DFT results

When ordered Mg$_{0.25}$Cd$_{0.75}$Se (P-43m) is calculated with B3PW91, the computed band gap is 2.31 eV. When InAl2NAs2 (I-4m2) (+3% biaxial strain in the (001) plane, other dimensions held) is calculated with LDA (VWN), the computed band gap is 0.00 eV. We ran HISS+SOC on Ta$_{2}$Ru$_{3}$In (P4/mmm) and found that its computed band gap is 0.00 eV. We ran HSE06 on B$_{2}$NP (P-4m2) and found that its computed band gap is 2.01 eV. We ran TASK on zinc-blende CdS (F-43m) (-1% uniaxial strain along [001]) and found that its computed band gap is 2.58 eV. Experimentally, unstrained CdS (sphalerite, F-43m) has a band gap of 2.42 eV (298 K). When MgPd$_{5}$P (P4/mmm) is calculated with LAK, the computed band gap is 0.00 eV. We ran PBEsol+DMFT on Hf$_{2}$Mo$_{3}$Cr (R-3m) and found that its computed band gap is 0.00 eV. We ran HISS on Ba$_{2}$La$_{2}$O$_{2}$S$_{3}$ (C2/m) (on the lattice of Sr2La2O2S3) and found that its computed band gap is 3.63 eV. We ran evGW0@r2SCAN on Te$_{2}$As$_{2}$S (R-3m) (at 4 GPa) and found that its computed band gap is 0.59 eV. We ran HSE06+D3(BJ) on AsP$_{5}$ (Cm) and found that its computed band gap is 0.74 eV. When LiC$_{2}$HO$_{2}$ (P-1) (+3% uniaxial strain along [100], other dimensions held) is calculated with HSE06 (remark: doubtful: the step to a band edge, which was taken from another method's bands, may not hold here), the computed band gap is 4.65 eV. We ran HSE06 on AlB$_{3}$P$_{4}$ (R3m) and found that its computed band gap is 0.49 eV. When MgAlIn$_{2}$ (I-4m2) (+3% biaxial strain in the (001) plane, other dimensions held) is calculated with r²SCAN, the computed band gap is 0.00 eV. When Pd$_{3}$PtAg$_{2}$S$_{6}$ (P-3m1) (at 16 GPa) is calculated with HSE06, the computed band gap is 0.70 eV. We ran r²SCAN on Zn$_{2}$InPN$_{4}$ (Pmn2$_{1}$) and found that its computed band gap is 1.85 eV. We ran rMS-RPBEl on W$_{3}$Ru (Pm-3n) and found that its computed band gap is 0.00 eV.